{"compound": "H2 adsorbed on Ru(0001) with a precoverage of 2.9 PF3 nm⁻²", "system": "supercell area of 1.02 nm²", "method": "rev-vdW-DF2", "shortest bond from adsorbate H to surface Ru [Å]": 1.74, "H-H bond length within the adsorbate [Å]": 0.91}